r²SCAN gives Al5P2As3 (Imm2) a volume of 22 Å³/atom. GLLB-SC predicts that Li2MgSi2O6 (R-3) has a hole mass (harmonic mean over directions) of 3.616 m_e. GFN1-xTB (tight binding) predicts that Mo4S5Se3 (Pm) has a mean electron effective mass of 0.88 m_e. rev-vdW-DF2 gives Ge2Si3C3Sn2 (P3m1) (+0.5% isotropic strain within the (0001) plane) a lattice constant a of 3.302 Å, a lattice constant c of 17.80 Å, a density of 4.968 g/cm³, a mean distance to the nearest neighbour of 2.087 Å, a shortest distance from Ge to its first shell of neighbours of 2.324 Å and a longest distance from Ge to its first shell of neighbours of 2.729 Å. GGA-PBE gives TaZrC2 (P-6m2) (at a pressure of 6 GPa) a computed band gap of 0.0 eV. HSE06@PBE predicts that AlGaS3 (R3c) has a computed band gap of 2.3 eV. GGA-PBEsol gives HfGeSi2O8 (Imm2) (+2% biaxial strain in the (001) plane) a volume of 10 Å³/atom. GGA-PBE predicts that NiWMo2 (Cmm2) ([100] axis strained uniaxially by -0.8%) has a volume of 15 Å³/atom. TPSS predicts that Al2NP (R3m) (+1.2% biaxial strain in the (0001) plane) has an energy relative to the unstrained cell of 3.132 meV/atom and a mean in-plane stress, positive in tension of 2.763 GPa. GGA-PBE gives HfZr2N3 (P-6m2) a density of states within about 0.4 eV of the Fermi level of 0.256 states/eV per atom. AM05 gives MnFeNi2 (C2/m) ([100] axis strained uniaxially by +2%) (remark: not the ground state) a density of states within about 0.2 eV of the Fermi level of 1.527 states/eV per atom, a mean Fermi velocity of 2.186 10⁵ m/s, a spin polarisation near the Fermi level of 3.03 % and a largest spin moment on one atom of 2.222 μB. GGA-PBEsol predicts that HgBe7S6Te2 (P3m1) has a density of 4.263 g/cm³, a mean distance to the nearest neighbour of 2.153 Å, a lattice constant a of 3.635 Å, a lattice constant c of 24.21 Å and a mean distance from the Be site to its 4 nearest neighbours of 2.216 Å.